Relaxed structures from a DFT study of Cr in place of Ga at the 180° domain wall on (21-30) in wurtzite GaN

They can include metastable forms and reference structures, such as a clean host or a free molecule. Learned potentials proposed many of the starting structures, and made any amorphous part.

The defect with the wall at one place (CrGa107N108, net moment 3 μB), relaxed in r2SCAN+rVV10:
216
Lattice="10.3488 0 0 0 8.4054 0 -0.0001 2.9988 28.1843" pbc="T T T"
N 2.781 0.244 0.39
N 7.955 0.244 0.39
Ga 4.756 0.261 0.397
Ga 9.93 0.261 0.397
N 0.193 2.031 0.74
Ga 2.169 2.014 0.743
N 5.367 2.031 0.741
Ga 7.343 2.014 0.743
N 2.777 5.658 1.44
N 7.95 5.658 1.44
Ga 9.93 5.662 1.449
Ga 4.756 5.662 1.451
Ga 2.148 7.444 1.746
Ga 7.322 7.444 1.746
N 0.209 7.452 1.757
N 5.383 7.452 1.758
Ga 4.734 2.65 2.447
Ga 9.908 2.65 2.446
N 2.792 2.652 2.453
N 7.966 2.652 2.453
N 0.206 4.443 2.797
Ga 2.149 4.448 2.792
N 5.38 4.443 2.802
Ga 7.323 4.448 2.792
N 2.788 8.053 3.486
Ga 4.734 8.056 3.494
N 7.962 8.053 3.486
Ga 9.909 8.056 3.491
N 0.201 1.449 3.834
Ga 2.15 1.445 3.837
N 5.375 1.449 3.837
Ga 7.324 1.445 3.837
N 2.789 5.048 4.528
Ga 4.736 5.048 4.534
N 7.962 5.048 4.528
Ga 9.91 5.05 4.527
N 0.202 6.85 4.869
N 5.376 6.85 4.873
Ga 2.152 6.85 4.87
Ga 7.326 6.85 4.87
N 2.789 2.048 5.568
Ga 4.738 2.047 5.57
N 7.964 2.048 5.568
Ga 9.913 2.047 5.565
N 0.203 3.848 5.904
Ga 2.152 3.849 5.913
N 5.376 3.848 5.917
Ga 7.325 3.849 5.913
Ga 4.739 7.449 6.608
N 7.964 7.45 6.605
N 2.79 7.45 6.605
Ga 9.913 7.45 6.603
N 0.203 0.844 6.949
Ga 2.152 0.845 6.953
N 5.377 0.845 6.955
Ga 7.326 0.845 6.953
N 2.792 4.449 7.646
N 7.964 4.449 7.646
Ga 9.914 4.451 7.633
Ga 4.741 4.448 7.651
N 0.203 6.25 7.986
Ga 2.151 6.25 7.987
Ga 7.324 6.25 7.988
N 5.377 6.251 7.994
N 2.791 1.444 8.687
Ga 4.739 1.446 8.687
N 7.966 1.443 8.686
Ga 9.915 1.448 8.679
N 0.205 3.249 9.004
Ga 2.151 3.244 9.025
N 5.378 3.245 9.036
Ga 7.324 3.242 9.025
Ga 4.739 6.848 9.733
Ga 9.913 6.846 9.725
N 2.796 6.854 9.722
N 7.97 6.853 9.723
N 0.209 8.639 10.059
Ga 2.152 8.647 10.076
N 5.383 8.645 10.073
Ga 7.325 8.646 10.075
Ga 9.914 3.861 10.735
N 7.974 3.846 10.761
N 2.808 3.852 10.759
Ga 4.744 3.854 10.777
N 0.19 5.641 11.083
Ga 2.17 5.637 11.075
N 5.37 5.641 11.088
Ga 7.348 5.636 11.079
N 2.788 9.261 11.785
Ga 4.761 9.278 11.786
N 7.962 9.261 11.783
Ga 9.936 9.273 11.767
N 0.225 2.645 12.044
Ga 2.175 2.632 12.108
N 5.379 2.645 12.137
Ga 7.353 2.628 12.122
N 2.232 6.244 12.92
N 7.409 6.243 12.927
Ga 0.257 6.254 12.934
Ga 5.429 6.255 12.932
Ga 2.844 8.014 13.277
N 4.822 8.029 13.275
Ga 8.022 8.016 13.278
N 9.999 8.038 13.277
Cr 0.194 3.201 13.929
N 2.176 3.239 13.957
N 7.444 3.243 13.97
Ga 5.445 3.252 13.981
Ga 2.84 5.027 14.278
N 4.791 5.033 14.289
Ga 8.05 5.042 14.289
N 9.991 5.04 14.308
Ga 0.276 8.649 14.999
N 2.219 8.648 14.989
Ga 5.449 8.651 14.983
N 7.393 8.651 14.99
Ga 2.84 2.046 15.328
N 4.794 2.043 15.33
Ga 8.042 2.036 15.354
N 9.979 2.034 15.408
Ga 0.279 5.638 16.038
N 2.226 5.642 16.024
Ga 5.445 5.646 16.026
N 7.394 5.643 16.024
Ga 2.861 7.442 16.375
N 4.811 7.448 16.372
Ga 8.036 7.442 16.377
N 9.985 7.443 16.381
Ga 0.278 2.644 17.104
N 2.226 2.642 17.075
Ga 5.441 2.643 17.072
N 7.387 2.643 17.077
Ga 2.86 4.445 17.413
N 4.809 4.446 17.412
Ga 8.032 4.444 17.414
N 9.982 4.446 17.427
Ga 0.272 8.048 18.114
N 2.223 8.046 18.107
Ga 5.449 8.045 18.107
N 7.398 8.047 18.108
Ga 2.861 9.846 18.458
N 4.809 9.845 18.455
Ga 8.036 9.848 18.461
N 9.984 9.843 18.483
N 2.223 5.045 19.148
Ga 5.449 5.045 19.147
N 7.397 5.046 19.148
Ga 0.273 5.047 19.155
Ga 2.861 6.846 19.494
N 4.811 6.846 19.494
Ga 8.036 6.846 19.495
N 9.985 6.847 19.5
Ga 0.275 10.447 20.205
N 2.225 10.448 20.192
Ga 5.449 10.448 20.189
N 7.397 10.448 20.193
Ga 2.862 3.844 20.533
N 4.811 3.844 20.532
Ga 8.037 3.844 20.534
N 9.985 3.845 20.54
Ga 0.275 7.448 21.232
N 2.224 7.447 21.228
Ga 5.45 7.447 21.227
N 7.399 7.447 21.228
Ga 2.864 9.247 21.576
N 4.812 9.247 21.576
Ga 8.037 9.248 21.577
N 9.986 9.246 21.587
Ga 0.276 4.445 22.27
N 2.225 4.445 22.266
Ga 5.45 4.444 22.265
N 7.399 4.445 22.266
Ga 2.864 6.246 22.613
N 4.812 6.245 22.612
Ga 8.038 6.246 22.613
N 9.987 6.245 22.616
Ga 0.276 9.848 23.317
N 2.226 9.848 23.311
Ga 5.45 9.848 23.31
N 7.399 9.849 23.311
Ga 2.866 3.245 23.648
Ga 8.04 3.245 23.648
N 4.813 3.245 23.651
N 9.988 3.246 23.655
Ga 0.278 6.848 24.346
N 2.226 6.844 24.346
Ga 5.452 6.848 24.343
N 7.401 6.844 24.346
Ga 2.868 8.642 24.689
N 4.814 8.646 24.695
Ga 8.042 8.642 24.689
N 9.988 8.645 24.699
Ga 0.278 3.845 25.39
Ga 5.453 3.845 25.388
N 2.222 3.851 25.38
N 7.396 3.851 25.381
Ga 2.868 5.643 25.734
N 4.81 5.641 25.728
Ga 8.042 5.643 25.734
N 9.984 5.641 25.73
N 2.219 9.246 26.424
N 7.393 9.246 26.424
Ga 0.28 9.255 26.436
Ga 5.454 9.255 26.435
Ga 2.846 11.037 26.731
N 4.825 11.041 26.741
Ga 8.02 11.037 26.731
N 10 11.041 26.742
Ga 0.259 6.28 27.439
N 2.235 6.262 27.441
Ga 5.433 6.279 27.438
N 7.408 6.262 27.441
Ga 2.846 8.033 27.785
N 4.821 8.049 27.792
Ga 8.019 8.033 27.784
N 9.995 8.049 27.792

The defect with the wall at one place (CrGa107N108, net moment 3 μB), relaxed in r2SCAN+rVV10:
216
Lattice="10.3488 0 0 0 8.4054 0 -0.0001 2.9988 28.1843" pbc="T T T"
N 2.781 0.243 0.39
N 7.955 0.243 0.391
Ga 4.757 0.259 0.398
Ga 9.931 0.26 0.397
N 0.194 2.03 0.74
Ga 2.17 2.012 0.743
N 5.367 2.03 0.741
Ga 7.343 2.012 0.743
N 2.777 5.656 1.44
N 7.951 5.656 1.44
Ga 9.931 5.66 1.449
Ga 4.756 5.66 1.45
Ga 2.148 7.441 1.747
Ga 7.322 7.441 1.747
N 0.209 7.45 1.758
N 5.383 7.45 1.759
Ga 4.734 2.647 2.448
Ga 9.909 2.647 2.446
N 2.792 2.649 2.454
N 7.967 2.649 2.454
N 0.206 4.44 2.797
Ga 2.15 4.446 2.791
N 5.38 4.44 2.801
Ga 7.324 4.446 2.792
N 2.788 8.049 3.487
N 7.962 8.049 3.488
Ga 4.735 8.052 3.495
Ga 9.909 8.052 3.493
N 0.202 1.444 3.834
Ga 2.15 1.441 3.837
N 5.376 1.445 3.837
Ga 7.324 1.441 3.838
N 2.789 5.044 4.528
Ga 4.736 5.044 4.534
N 7.963 5.044 4.529
Ga 9.911 5.045 4.528
N 0.202 6.845 4.871
Ga 2.153 6.846 4.872
N 5.377 6.846 4.875
Ga 7.327 6.846 4.873
N 2.79 2.041 5.569
Ga 4.739 2.041 5.571
N 7.964 2.042 5.57
Ga 9.914 2.04 5.566
N 0.204 3.841 5.904
Ga 2.153 3.843 5.911
N 5.377 3.842 5.915
Ga 7.325 3.843 5.912
N 2.791 7.444 6.607
Ga 4.74 7.444 6.61
N 7.965 7.444 6.609
Ga 9.915 7.444 6.606
N 0.204 0.838 6.95
Ga 2.153 0.839 6.955
N 5.378 0.84 6.957
Ga 7.328 0.839 6.955
N 2.793 4.442 7.643
Ga 4.741 4.441 7.648
N 7.965 4.442 7.644
Ga 9.914 4.441 7.632
N 0.204 6.237 7.988
Ga 2.154 6.241 7.992
N 5.378 6.242 7.996
Ga 7.327 6.241 7.994
N 2.792 1.439 8.691
Ga 4.742 1.438 8.693
N 7.968 1.438 8.691
Ga 9.919 1.436 8.686
N 0.206 3.243 9.006
Ga 2.153 3.242 9.025
N 5.381 3.241 9.033
Ga 7.327 3.24 9.026
N 2.793 6.837 9.726
Ga 4.742 6.842 9.729
N 7.965 6.836 9.729
Ga 9.914 6.832 9.721
N 0.206 8.624 10.059
Ga 2.153 8.635 10.069
N 5.38 8.641 10.078
Ga 7.326 8.636 10.069
Ga 9.916 3.839 10.738
Ga 4.746 3.842 10.771
N 7.973 3.846 10.76
N 2.806 3.852 10.755
N 0.206 5.632 11.116
Ga 2.15 5.639 11.117
N 5.385 5.639 11.12
Ga 7.328 5.639 11.125
N 2.807 9.233 11.807
Ga 4.744 9.245 11.82
N 7.976 9.238 11.806
Ga 9.915 9.231 11.794
N 0.229 2.601 12.032
Ga 2.179 2.621 12.092
N 5.373 2.63 12.127
Ga 7.352 2.625 12.11
N 2.773 6.259 12.828
Ga 4.749 6.272 12.831
N 7.964 6.258 12.834
Ga 9.941 6.27 12.838
Ga 2.166 8.033 13.175
N 5.373 8.04 13.182
Ga 7.349 8.03 13.176
N 0.192 8.051 13.182
Cr 0.196 3.228 13.898
N 2.171 3.235 13.938
N 7.434 3.241 13.957
Ga 5.441 3.257 13.965
Ga 2.809 5.006 14.313
N 4.8 5.016 14.315
Ga 8.024 5.02 14.331
N 10 5.033 14.353
Ga 0.253 8.676 15.033
N 2.232 8.659 15.014
Ga 5.426 8.665 15.022
N 7.409 8.662 15.016
Ga 2.839 2.046 15.318
Ga 8.043 2.039 15.341
N 4.789 2.053 15.324
N 9.979 2.066 15.379
Ga 5.441 5.649 16.02
Ga 0.276 5.657 16.044
N 2.218 5.654 16.031
N 7.384 5.655 16.032
N 4.804 7.446 16.375
Ga 2.86 7.452 16.37
Ga 8.035 7.453 16.372
N 9.978 7.457 16.387
Ga 0.276 2.664 17.09
N 2.224 2.653 17.066
Ga 5.441 2.654 17.068
N 7.388 2.653 17.069
Ga 2.86 4.45 17.418
N 4.807 4.453 17.415
Ga 8.032 4.45 17.42
N 9.98 4.46 17.432
Ga 0.274 8.06 18.119
N 2.222 8.052 18.108
Ga 5.449 8.051 18.11
N 7.396 8.052 18.109
N 4.809 9.852 18.45
Ga 2.859 9.854 18.451
Ga 8.034 9.855 18.454
N 9.983 9.858 18.47
N 2.222 5.053 19.15
Ga 5.447 5.051 19.148
Ga 0.273 5.056 19.158
N 7.395 5.053 19.151
Ga 2.86 6.854 19.494
N 4.809 6.852 19.494
Ga 8.035 6.854 19.496
N 9.984 6.856 19.501
Ga 0.274 10.456 20.198
N 2.224 10.454 20.188
Ga 5.448 10.453 20.186
N 7.396 10.454 20.189
Ga 2.861 3.85 20.533
N 4.81 3.849 20.532
Ga 8.036 3.85 20.534
N 9.984 3.851 20.541
Ga 0.274 7.454 21.232
N 2.224 7.452 21.229
Ga 5.449 7.452 21.227
N 7.398 7.452 21.229
Ga 2.862 9.253 21.573
N 4.811 9.253 21.573
Ga 8.036 9.253 21.575
N 9.985 9.254 21.581
Ga 0.275 4.45 22.271
N 2.224 4.449 22.266
Ga 5.449 4.448 22.265
N 7.398 4.449 22.267
Ga 2.863 6.25 22.612
N 4.812 6.249 22.612
Ga 8.037 6.25 22.613
N 9.986 6.25 22.616
Ga 0.275 9.852 23.314
N 2.225 9.852 23.309
Ga 5.449 9.852 23.308
N 7.399 9.852 23.309
Ga 2.866 3.248 23.648
Ga 8.04 3.248 23.648
N 4.813 3.249 23.651
N 9.987 3.249 23.655
N 2.226 6.847 24.346
N 7.4 6.847 24.346
Ga 0.278 6.851 24.346
Ga 5.452 6.85 24.343
Ga 2.867 8.645 24.687
N 4.814 8.648 24.694
Ga 8.041 8.645 24.688
N 9.988 8.649 24.697
Ga 0.278 3.847 25.391
Ga 5.452 3.846 25.389
N 2.222 3.852 25.381
N 7.396 3.852 25.381
Ga 2.868 5.645 25.734
N 4.81 5.643 25.728
Ga 8.042 5.645 25.734
N 9.984 5.643 25.729
N 2.219 9.247 26.423
N 7.393 9.247 26.423
Ga 0.28 9.256 26.435
Ga 5.454 9.256 26.434
Ga 2.846 11.037 26.731
N 4.825 11.042 26.741
Ga 8.02 11.037 26.731
N 10 11.042 26.742
Ga 0.259 6.28 27.439
N 2.235 6.262 27.441
Ga 5.433 6.279 27.439
N 7.409 6.262 27.441
Ga 2.846 8.033 27.784
N 4.821 8.049 27.791
Ga 8.02 8.033 27.784
N 9.995 8.049 27.791

The defect with the wall at one place (CrGa107N108, net moment 3 μB), relaxed in r2SCAN+rVV10:
216
Lattice="10.3488 0 0 0 8.4054 0 -0.0001 2.9988 28.1843" pbc="T T T"
N 2.783 0.245 0.391
N 7.957 0.245 0.391
Ga 4.758 0.261 0.399
Ga 9.932 0.262 0.399
N 0.195 2.032 0.743
Ga 2.171 2.015 0.745
N 5.369 2.032 0.743
Ga 7.345 2.015 0.745
N 2.778 5.66 1.441
N 7.952 5.66 1.441
Ga 4.758 5.664 1.453
Ga 9.932 5.665 1.452
Ga 2.15 7.446 1.749
Ga 7.324 7.446 1.749
N 0.211 7.454 1.76
N 5.385 7.454 1.761
Ga 4.736 2.653 2.449
Ga 9.91 2.654 2.448
N 2.794 2.655 2.454
N 7.968 2.655 2.454
N 0.208 4.446 2.801
N 5.382 4.446 2.804
Ga 2.151 4.452 2.794
Ga 7.325 4.452 2.795
N 2.79 8.057 3.488
Ga 4.736 8.06 3.496
N 7.964 8.057 3.488
Ga 9.911 8.061 3.494
Ga 2.151 1.45 3.839
Ga 7.326 1.45 3.84
N 0.203 1.454 3.837
N 5.377 1.453 3.839
N 2.791 5.053 4.53
Ga 4.738 5.053 4.537
N 7.964 5.053 4.531
Ga 9.912 5.055 4.532
N 0.204 6.856 4.873
Ga 2.154 6.856 4.874
N 5.378 6.854 4.876
Ga 7.328 6.855 4.874
N 2.791 2.054 5.57
Ga 4.74 2.053 5.572
N 7.966 2.054 5.57
Ga 9.915 2.055 5.569
N 0.205 3.856 5.911
Ga 2.154 3.856 5.916
N 5.379 3.853 5.919
Ga 7.327 3.855 5.917
N 2.792 7.458 6.608
Ga 4.741 7.456 6.611
N 7.966 7.457 6.608
Ga 9.915 7.46 6.606
N 0.205 0.854 6.953
Ga 2.154 0.853 6.955
N 5.38 0.852 6.957
Ga 7.329 0.853 6.956
N 2.794 4.457 7.648
N 7.966 4.457 7.649
Ga 9.916 4.461 7.64
Ga 4.742 4.455 7.652
N 0.206 6.261 7.991
Ga 2.155 6.258 7.994
N 5.38 6.257 7.998
Ga 7.329 6.257 7.996
N 2.793 1.455 8.688
Ga 4.742 1.452 8.69
N 7.968 1.454 8.688
Ga 9.918 1.46 8.685
N 0.207 3.262 9.016
Ga 2.155 3.257 9.033
N 5.381 3.252 9.037
Ga 7.329 3.254 9.035
N 2.795 6.859 9.729
Ga 4.744 6.856 9.733
N 7.968 6.858 9.73
Ga 9.919 6.865 9.725
N 0.207 8.666 10.071
Ga 2.154 8.659 10.07
N 5.38 8.659 10.077
Ga 7.328 8.659 10.071
Ga 9.914 3.872 10.748
N 2.804 3.855 10.765
Ga 4.751 3.853 10.771
N 7.965 3.853 10.768
N 0.209 5.666 11.105
Ga 2.155 5.652 11.108
N 5.381 5.653 11.118
Ga 7.327 5.651 11.111
N 2.8 9.262 11.805
Ga 4.745 9.255 11.816
N 7.973 9.258 11.807
Ga 9.917 9.271 11.806
N 0.21 2.679 12.102
Ga 2.147 2.651 12.139
N 5.397 2.647 12.165
Ga 7.349 2.65 12.166
N 2.805 6.25 12.848
N 7.975 6.247 12.849
Ga 9.915 6.263 12.845
Ga 4.747 6.251 12.861
Ga 2.171 8.042 13.157
N 5.366 8.04 13.168
Ga 7.347 8.037 13.16
N 0.191 8.058 13.166
N 8.018 3.24 13.887
Cr 9.994 3.211 13.909
N 2.755 3.252 13.872
Ga 4.749 3.272 13.87
Ga 2.164 5.038 14.203
N 5.39 5.033 14.213
Ga 7.38 5.02 14.215
N 0.187 5.052 14.191
Ga 0.255 8.638 15.025
N 2.229 8.637 15.008
N 7.4 8.635 15.008
Ga 5.428 8.655 15.011
Ga 2.838 2.002 15.365
N 4.813 2.022 15.358
Ga 8.013 1.995 15.382
N 9.961 1.975 15.443
N 2.231 5.642 16.049
Ga 0.249 5.633 16.058
Ga 5.44 5.647 16.059
N 7.418 5.642 16.056
Ga 2.863 7.427 16.364
N 4.803 7.436 16.372
Ga 8.04 7.431 16.366
N 9.978 7.422 16.382
Ga 0.278 2.624 17.107
N 2.22 2.637 17.078
Ga 5.446 2.64 17.069
N 7.385 2.642 17.085
Ga 2.861 4.437 17.407
N 4.805 4.435 17.415
Ga 8.039 4.434 17.414
N 9.983 4.423 17.424
Ga 0.277 8.037 18.116
N 2.225 8.038 18.104
Ga 5.452 8.042 18.109
N 7.4 8.039 18.105
Ga 2.864 9.835 18.462
N 4.811 9.84 18.457
Ga 8.037 9.837 18.464
N 9.984 9.83 18.488
N 2.226 5.036 19.146
Ga 5.452 5.038 19.15
N 7.399 5.037 19.15
Ga 0.278 5.036 19.155
Ga 2.862 6.838 19.491
N 4.813 6.839 19.492
Ga 8.036 6.839 19.493
N 9.986 6.835 19.498
Ga 0.278 10.438 20.207
N 2.227 10.441 20.193
Ga 5.45 10.441 20.19
N 7.398 10.442 20.194
Ga 2.864 3.838 20.533
N 4.813 3.838 20.533
Ga 8.038 3.838 20.535
N 9.988 3.836 20.539
Ga 0.277 7.439 21.23
N 2.226 7.44 21.226
Ga 5.452 7.441 21.227
N 7.401 7.441 21.227
Ga 2.865 9.24 21.578
N 4.814 9.241 21.577
Ga 8.038 9.241 21.579
N 9.987 9.238 21.588
Ga 0.278 4.439 22.27
N 2.227 4.44 22.266
Ga 5.452 4.439 22.267
N 7.401 4.44 22.267
Ga 2.865 6.24 22.613
N 4.814 6.24 22.613
Ga 8.039 6.24 22.613
N 9.988 6.239 22.616
Ga 0.277 9.842 23.318
N 2.228 9.844 23.311
Ga 5.451 9.843 23.311
N 7.401 9.844 23.311
Ga 2.868 3.24 23.649
Ga 8.042 3.24 23.65
N 4.815 3.241 23.653
N 9.99 3.24 23.655
Ga 0.28 6.844 24.346
N 2.228 6.841 24.345
Ga 5.454 6.844 24.344
N 7.402 6.841 24.346
Ga 2.869 8.639 24.69
N 4.816 8.642 24.697
Ga 8.043 8.639 24.691
N 9.99 8.641 24.701
Ga 0.28 3.842 25.391
N 2.223 3.848 25.381
Ga 5.454 3.842 25.39
N 7.398 3.848 25.381
Ga 2.87 5.641 25.735
N 4.812 5.639 25.729
Ga 8.044 5.641 25.736
N 9.986 5.639 25.731
N 2.22 9.245 26.424
N 7.394 9.245 26.425
Ga 0.281 9.254 26.438
Ga 5.456 9.254 26.436
Ga 2.848 11.035 26.732
N 4.827 11.04 26.743
Ga 8.022 11.035 26.733
N 10.001 11.039 26.744
Ga 0.26 6.279 27.44
N 2.236 6.262 27.441
Ga 5.434 6.279 27.439
N 7.41 6.261 27.441
Ga 2.848 8.032 27.786
N 4.823 8.048 27.794
Ga 8.021 8.032 27.787
N 9.996 8.048 27.794

The defect with the wall at one place (CrGa107N108, net moment 3 μB), relaxed in r2SCAN+rVV10:
216
Lattice="10.3488 0 0 0 8.4054 0 -0.0001 2.9988 28.1843" pbc="T T T"
N 2.782 0.244 0.39
N 7.956 0.244 0.391
Ga 4.757 0.26 0.398
Ga 9.932 0.261 0.399
N 0.194 2.031 0.744
Ga 2.17 2.013 0.745
N 5.368 2.031 0.744
Ga 7.345 2.013 0.746
N 2.777 5.658 1.442
N 7.951 5.658 1.442
Ga 4.757 5.663 1.453
Ga 9.931 5.663 1.454
Ga 2.148 7.444 1.749
Ga 7.323 7.444 1.749
N 0.209 7.453 1.761
N 5.384 7.453 1.761
N 2.792 2.654 2.455
Ga 4.734 2.652 2.45
N 7.967 2.653 2.456
Ga 9.909 2.652 2.45
N 0.206 4.445 2.806
N 5.38 4.444 2.806
Ga 2.149 4.45 2.796
Ga 7.324 4.45 2.796
N 2.787 8.056 3.489
Ga 4.734 8.059 3.496
N 7.962 8.056 3.489
Ga 9.909 8.059 3.496
Ga 2.15 1.448 3.841
Ga 7.324 1.448 3.841
N 0.201 1.452 3.841
N 5.375 1.452 3.841
N 2.788 5.051 4.533
Ga 4.736 5.052 4.538
N 7.962 5.051 4.534
Ga 9.91 5.053 4.538
N 0.201 6.855 4.875
Ga 2.152 6.854 4.874
N 5.376 6.854 4.876
Ga 7.326 6.854 4.875
N 2.788 2.053 5.572
Ga 4.738 2.052 5.573
N 7.963 2.053 5.572
Ga 9.912 2.053 5.573
N 0.202 3.853 5.921
Ga 2.151 3.853 5.92
N 5.376 3.852 5.922
Ga 7.325 3.854 5.92
N 2.789 7.457 6.609
Ga 4.738 7.456 6.61
N 7.963 7.457 6.609
Ga 9.912 7.458 6.609
N 0.201 0.853 6.959
Ga 2.151 0.852 6.958
N 5.376 0.851 6.959
Ga 7.325 0.852 6.959
N 2.789 4.455 7.654
Ga 4.738 4.454 7.655
N 7.963 4.455 7.654
Ga 9.913 4.457 7.654
N 0.202 6.259 7.993
Ga 2.151 6.257 7.995
N 5.376 6.256 7.996
Ga 7.325 6.257 7.995
N 2.789 1.454 8.691
Ga 4.739 1.452 8.692
N 7.964 1.454 8.691
Ga 9.913 1.458 8.692
N 0.202 3.258 9.04
Ga 2.15 3.254 9.039
N 5.377 3.253 9.041
Ga 7.326 3.254 9.04
N 2.79 6.859 9.727
Ga 4.739 6.856 9.729
N 7.964 6.859 9.728
Ga 9.913 6.865 9.724
N 0.201 8.665 10.08
Ga 2.151 8.659 10.077
N 5.377 8.657 10.078
Ga 7.326 8.659 10.079
N 2.792 3.854 10.774
Ga 4.744 3.852 10.777
N 7.963 3.856 10.774
Ga 9.913 3.866 10.778
N 0.204 5.667 11.104
Ga 2.151 5.657 11.108
N 5.376 5.656 11.113
Ga 7.323 5.657 11.109
N 2.791 9.256 11.81
Ga 4.741 9.258 11.811
N 7.963 9.256 11.813
Ga 9.911 9.274 11.815
Ga 2.151 2.648 12.152
N 0.199 2.671 12.163
N 5.381 2.651 12.166
Ga 7.336 2.652 12.162
N 2.799 6.259 12.841
N 7.966 6.262 12.84
Ga 9.907 6.275 12.83
Ga 4.743 6.25 12.853
N 5.381 8.048 13.192
N 0.209 8.064 13.186
Ga 2.149 8.051 13.197
Ga 7.321 8.051 13.2
N 2.784 3.242 13.9
N 8.005 3.246 13.902
Ga 4.734 3.252 13.906
Cr 9.958 3.251 13.944
Ga 2.17 5.046 14.191
N 5.37 5.037 14.205
Ga 7.359 5.036 14.195
N 0.183 5.088 14.178
N 7.95 8.647 14.915
Ga 9.928 8.638 14.913
N 2.792 8.655 14.905
Ga 4.766 8.677 14.907
N 0.194 1.968 15.304
Ga 2.17 2.01 15.265
N 5.377 2.044 15.258
Ga 7.361 2.022 15.256
N 2.23 5.636 16.04
N 7.408 5.631 16.045
Ga 5.436 5.652 16.048
Ga 0.255 5.647 16.05
Ga 2.848 7.407 16.394
N 4.824 7.424 16.395
Ga 8.012 7.401 16.405
N 9.983 7.401 16.41
Ga 0.262 2.626 17.126
N 2.241 2.644 17.099
Ga 5.438 2.648 17.105
N 7.416 2.639 17.099
Ga 2.868 4.43 17.399
N 4.807 4.439 17.41
Ga 8.044 4.426 17.403
N 9.984 4.424 17.41
Ga 0.28 8.035 18.105
N 2.224 8.043 18.106
Ga 5.454 8.041 18.105
N 7.395 8.042 18.115
Ga 2.868 9.838 18.452
N 4.811 9.836 18.458
Ga 8.04 9.836 18.455
N 9.982 9.823 18.477
Ga 0.282 5.038 19.148
N 2.229 5.039 19.14
Ga 5.456 5.043 19.148
N 7.404 5.037 19.142
Ga 2.866 6.837 19.493
N 4.814 6.841 19.494
Ga 8.042 6.835 19.497
N 9.99 6.835 19.497
Ga 0.281 10.437 20.201
N 2.229 10.439 20.189
Ga 5.455 10.441 20.192
N 7.402 10.439 20.191
Ga 2.865 3.837 20.527
N 4.816 3.838 20.529
Ga 8.04 3.836 20.529
N 9.99 3.835 20.531
Ga 0.279 7.438 21.228
N 2.228 7.44 21.225
Ga 5.454 7.44 21.227
N 7.403 7.44 21.227
Ga 2.867 9.241 21.575
N 4.816 9.241 21.576
Ga 8.04 9.241 21.576
N 9.99 9.238 21.582
Ga 0.279 4.438 22.265
N 2.229 4.439 22.262
Ga 5.454 4.438 22.264
N 7.403 4.439 22.263
Ga 2.867 6.239 22.611
N 4.816 6.239 22.613
Ga 8.041 6.239 22.613
N 9.99 6.238 22.615
Ga 0.279 9.842 23.314
N 2.229 9.843 23.309
Ga 5.453 9.843 23.311
N 7.403 9.843 23.31
Ga 2.869 3.24 23.646
Ga 8.043 3.239 23.647
N 4.816 3.241 23.651
N 9.991 3.24 23.652
Ga 0.28 6.843 24.345
N 2.229 6.839 24.344
Ga 5.455 6.843 24.344
N 7.403 6.839 24.345
Ga 2.87 8.638 24.689
N 4.817 8.641 24.696
Ga 8.044 8.638 24.69
N 9.991 8.64 24.699
Ga 0.281 3.841 25.389
N 2.224 3.847 25.379
Ga 5.455 3.841 25.389
N 7.398 3.847 25.38
Ga 2.87 5.639 25.735
N 4.812 5.638 25.73
Ga 8.044 5.639 25.736
N 9.986 5.638 25.73
N 2.221 9.243 26.424
N 7.395 9.243 26.425
Ga 0.281 9.252 26.438
Ga 5.456 9.252 26.436
Ga 2.848 11.034 26.731
N 4.827 11.039 26.743
Ga 8.022 11.034 26.732
N 10.002 11.039 26.743
Ga 0.26 6.278 27.44
N 2.236 6.26 27.441
Ga 5.434 6.278 27.44
N 7.41 6.26 27.442
Ga 2.847 8.031 27.787
N 4.822 8.047 27.794
Ga 8.021 8.031 27.787
N 9.997 8.047 27.795
